First-principles data

KMnSbI6 (P312), (11-20) surface, 7.6 Å film
functional: HISS
calculated VBM–CBM gap: 3.52 eV

Li3PS4 (I-42m)
functional: HSE06 hybrid DFT
calculated VBM–CBM gap: 4.06 eV